Formula & Symmetry & System & Method & Result \\
\hline
At4MgSn & C2/m, monoclinic & two-dimensional (2D) nanosheet, 1-layer slab & HISS+SOC & VBM depth below vacuum 5.22 eV \\
GeI2La2 & R-3m, rhombohedral & two-dimensional (2D) nanosheet, 1-layer slab & HSE06+D3 & cleavage energy E_cl 0.15 J/m² \\